{"formula": "orthorhombic TiMoN₂", "sg": "Pmm2", "case": "under biaxial strain of +2% in the (100) plane, other dimensions fixed", "xc": "PET-OMat-S (machine-learned potential)", "energy relative to the unstrained cell [meV/atom]": 17.82, "mean in-plane stress, positive in tension [GPa]": 13.67}
{"formula": "Pb6SSe2Te3", "sg": "C2", "case": "+1.6% biaxial strain in the (100) plane", "xc": "GFN1-xTB (tight binding)", "energy relative to the unstrained cell [meV/atom]": 3.593, "mean in-plane stress, positive in tension [GPa]": 1.104}
{"formula": "CdZnS2", "sg": "P3m1", "case": "-3% biaxial strain in the (11-20) plane", "xc": "PBE", "energy relative to the unstrained cell [meV/atom]": 12.01, "mean in-plane stress, positive in tension [GPa]": -2.769}
{"formula": "Janus SnSSe", "case": "biaxial ε_∥ = +0.5%, (0001) plane", "xc": "r2SCAN+D3(BJ)", "energy relative to the unstrained cell [meV/atom]": 0.540, "mean in-plane stress, positive in tension [GPa]": 0.729}
{"formula": "SbGaSe₂Te", "case": "2D form, in-plane strain: +1%, biaxial", "xc": "MACE-MPA-0 (machine-learned potential)", "energy relative to the unstrained cell [meV/atom]": 1.311, "mean in-plane stress, positive in tension [N/m]": 0.745}
{"formula": "HfNbGe2Si2", "sg": "C2", "case": "-1% uniaxial strain along [010]", "xc": "PET-OMat-S (machine-learned potential)", "energy relative to the unstrained cell [meV/atom]": 1.045, "uniaxial stress, positive in tension [GPa]": -2.087}
{"formula": "monoclinic SnZnSi₂O₆", "sg": "C2/c", "case": "biaxial ε_∥ = +1.5%, (100) plane", "xc": "PBEsol", "energy relative to the unstrained cell [meV/atom]": 1.794, "mean in-plane stress, positive in tension [GPa]": 1.584}
{"formula": "tetragonal Pb₅SSeTe₃", "sg": "I4mm", "case": "uniaxial strain ε = -1.6% along [001]", "xc": "LDA", "energy relative to the unstrained cell [meV/atom]": 3.137, "uniaxial stress, positive in tension [GPa]": -2.290}
{"formula": "alpha-aluminum", "case": "biaxial ε_∥ = -1%, (001) plane", "xc": "r²SCAN", "remark": "doubtful", "energy relative to the unstrained cell [meV/atom]": 2.256}
{"formula": "MgZn3O4", "sg": "Cm", "case": "-2.4% biaxial strain in the (100) plane", "xc": "PBEsol", "energy relative to the unstrained cell [meV/atom]": 9.137, "mean in-plane stress, positive in tension [GPa]": -5.261}
{"formula": "WMoO4", "sg": "P-6m2", "case": "-1% uniaxial strain along [1-100]", "xc": "LDA", "energy relative to the unstrained cell [meV/atom]": 1.632, "uniaxial stress, positive in tension [GPa]": -4.938}
{"formula": "orthorhombic KNaBi₂Hf₄O₁₂", "sg": "Pmm2", "case": "under biaxial strain of +1% in the (100) plane, other dimensions fixed", "xc": "PBEsol", "remark": "doubtful", "energy relative to the unstrained cell [meV/atom]": 2.578}
{"formula": "monoclinic CdZn₃Se₃Te", "sg": "Cm", "case": "uniaxial strain ε = -2.4% along [010]", "xc": "MACE-MPA-0 (machine-learned potential)", "energy relative to the unstrained cell [meV/atom]": 2.497, "uniaxial stress, positive in tension [GPa]": -1.256}
{"formula": "tetragonal KNaH₂", "sg": "P4/mmm", "case": "shear strain of +3% between the [110] and [001] directions", "xc": "PET-OMat-S (machine-learned potential)", "energy relative to the unstrained cell [meV/atom]": 0.744, "shear stress [GPa]": 0.411}
{"formula": "pyrite-type osmium diselenide", "case": "biaxial ε_∥ = -3.6%, (001) plane", "xc": "PBEsol", "remark": "doubtful", "energy relative to the unstrained cell [meV/atom]": 66.85}
{"formula": "rhombohedral Zn₂Ga₃AlO₈", "sg": "R3̄m", "case": "biaxial ε_∥ = +0.75%, (0001) plane", "xc": "PBEsol", "energy relative to the unstrained cell [meV/atom]": 1.250, "mean in-plane stress, positive in tension [GPa]": 2.880}
{"formula": "NaAlSi₂O₆ jadeite", "case": "biaxial ε_∥ = +0.75%, (001) plane", "xc": "PET-OMat-S+D3(BJ) (machine-learned potential)", "energy relative to the unstrained cell [meV/atom]": 0.960, "mean in-plane stress, positive in tension [GPa]": 1.962}
{"formula": "CsH2AsO4", "sg": "P21/m", "case": "+1% uniaxial strain along [100]", "xc": "PBE", "energy relative to the unstrained cell [meV/atom]": 0.198, "uniaxial stress, positive in tension [GPa]": 0.585}
{"formula": "tetragonal Hf₃ZrO₈", "sg": "P4̄m2", "case": "biaxial ε_∥ = +1%, (100) plane", "xc": "PET-MAD-S 1.6 (machine-learned potential)", "energy relative to the unstrained cell [meV/atom]": 2.167, "mean in-plane stress, positive in tension [GPa]": 2.975}
{"formula": "boron antimonide", "case": "2D form, in-plane strain: +2%, biaxial", "xc": "PBE", "energy relative to the unstrained cell [meV/atom]": 17.54, "mean in-plane stress, positive in tension [N/m]": 2.202}
{"formula": "trigonal MgCo₇O₈", "sg": "P3m1", "case": "uniaxial strain ε = +1.5% along [0001]", "xc": "rigid-ion Morse (force field)", "remark": "not the ground state", "energy relative to the unstrained cell [meV/atom]": 0.619, "uniaxial stress, positive in tension [GPa]": 1.157}
{"formula": "orthorhombic Al₄PAs₂Sb", "sg": "Pmm2", "case": "ε = +2.4% along [100], all other strain components zero", "xc": "PET-MAD-S 1.6 (machine-learned potential)", "energy relative to the unstrained cell [meV/atom]": 4.865, "uniaxial stress, positive in tension [GPa]": 2.691}
{"formula": "MgZn5O6", "sg": "P3m1", "case": "+1% biaxial strain in the (0001) plane", "xc": "PBEsol", "energy relative to the unstrained cell [meV/atom]": 1.467, "mean in-plane stress, positive in tension [GPa]": 2.108}
{"formula": "Ba2TiNbO6", "sg": "P4/mmm", "case": "+1% biaxial strain in the (001) plane", "xc": "PET-OMat-S (machine-learned potential)", "energy relative to the unstrained cell [meV/atom]": 2.511, "mean in-plane stress, positive in tension [GPa]": 2.965}